Computed values

Q: What does r2SCAN+rVV10 give for wurtzite ZnO containing 16.7 at.% magnesium relative to total cations ((0001) film, -3% biaxial strain, one Zn40Mg8O48 SQS)?
A: The volume/cation is 22.71 Å³, the ratio of the c to the a lattice parameter is 1.702, the mean u parameter is 0.3657 and the in-plane film stress, averaged over the two in-plane directions (tensile > 0) is -6.9 GPa.

Task: estimate the r2SCAN+rVV10 result for polar orthorhombic (Pca21) ZrO2 with Ti on 18.8% of the cation sites (stress-free, one quasi-random Zr26Ti6O64 cell, uniform polarization reversal with oxygen crossing the cation planes, through Pbcm).
Answer: transition-state volume per cation 32.19 Å³ and computed Eg (at the transition state) 3.3 eV